{"formula": "ordered Co₂PtAl₁.₅Ga₁.₅", "sg": "Pmmm, no. 47", "case": "(1,1) superlattice", "xc": "r2SCAN", "mean nearest-neighbour (NN) distance of aluminum for a coordination number of 13 [Å]": 2.650}